Calculated properties

thermal ALD of W on W(110) from WOCl4, then N2H4, doses: 10 Pa for 2 s then 100 Pa for 10 s, with 5 s purges | a mean-field microkinetic model on r²SCAN+rVV10//rev-vdW-DF2 (worse than guessing on published processes) (remark: this model missed its lab check; saturation is unsure, as dense layers rebuild the surface; no growth of W, with solid WCl3 favoured; that may be false, as this functional puts deposition too far uphill) | net W growth per cycle (200 °C) 0.00 atoms/nm²